compound  space group  case  method  result
cubic GaCr  Pm-3m  -  WC  DOS within ~0.4 eV of E_F 0.915 states/eV per atom; largest local magnetic moment (spin contribution) 2.738 Bohr magnetons
orthorhombic VW4B6  Cmmm  -  r²SCAN  DOS within ~0.4 eV of E_F 0.361 states/eV per atom
rhombohedral Ti5Sc3C8  R-3m  -  SOGGA  DOS within ~0.4 eV of E_F 0.356 states/eV per atom
Y8P4TeSe3  Imm2  at 0.5 GPa  AM05  DOS within ~0.4 eV of E_F 0.363 states/eV per atom
cubic Ag3AsO4  P-43n  -3% (001) biaxial strain  GGA-PBEsol  DOS within ~0.4 eV of E_F 0.307 states/eV per atom; total energy per atom referenced to zero strain 6.915 meV/atom; avg. in-plane stress (+ = tension) -2.484 GPa
tetragonal Ni9Hf2Mg  P4/mmm  +1.6% (001) biaxial strain  r²SCAN  DOS within ~0.4 eV of E_F 0.598 states/eV per atom; spin polarization P close to the Fermi level -38.70 %; largest local magnetic moment (spin contribution) 0.525 Bohr magnetons; avg. in-plane stress (+ = tension) 3.729 GPa
orthorhombic Ni14CoPt  Amm2  -  HSE  DOS within ~0.4 eV of E_F 0.277 states/eV per atom; spin polarization P close to the Fermi level -18.11 %; largest local magnetic moment (spin contribution) 2.228 Bohr magnetons
orthorhombic Bi2Hf3Sb  Cmcm  -  r²SCAN  DOS within ~0.4 eV of E_F 0.477 states/eV per atom